## LaCuP in #194, at the lattice parameters of LaPdP
GGA-PBEsol results
avg. NN distance rNN: 2.673 Å
mean distance between the copper site and the 3 closest atoms: 2.440 Å

## TaCo6Cu in P4/mmm, +3% uniaxial strain along [001], other dimensions held
GGA-PBEsol results
avg. NN distance rNN: 2.507 Å
shortest Ta nearest-neighbour distance: 2.530 Å
largest Ta–ligand distance in the first coordination shell: 2.606 Å

## VTe2 in #186, +2.25% (0001) biaxial strain, out-of-plane dimension fixed
rev-vdW-DF2 results
avg. NN distance rNN: 2.713 Å
shortest Te nearest-neighbour distance: 2.712 Å
largest Te–ligand distance in the first coordination shell: 2.716 Å

## MgAgAlSe3 in #8, uniaxial ε_[010] = -3%, ε⊥ = 0
HSE06 hybrid DFT results
avg. NN distance rNN: 2.435 Å
shortest Mg nearest-neighbour distance: 2.512 Å
largest Mg–ligand distance in the first coordination shell: 2.599 Å

## Ag3PS4 in #31, [001]–[010] shear strain: +2.25%
HSE06 hybrid DFT results
avg. NN distance rNN: 2.234 Å
shortest P nearest-neighbour distance: 2.038 Å
largest P–ligand distance in the first coordination shell: 2.057 Å

## Gd2CN2O2 in P-3m1, +1.5% biaxial strain in the (0001) plane, other dimensions held
GGA-PBEsol results
avg. NN distance rNN: 1.834 Å
shortest C nearest-neighbour distance: 1.236 Å
largest C–ligand distance in the first coordination shell: 1.236 Å

## ZnV2Se4 in #12, +1.5% (001) biaxial strain, out-of-plane dimension fixed
r2SCAN meta-GGA results
avg. NN distance rNN: 2.513 Å
shortest Se nearest-neighbour distance: 2.457 Å
largest Se–ligand distance in the first coordination shell: 2.803 Å

## YAlN2 in #12, at the lattice parameters of YScN2
r2SCAN meta-GGA results
avg. NN distance rNN: 2.167 Å
mean distance between the aluminum site and the 6 closest atoms: 2.283 Å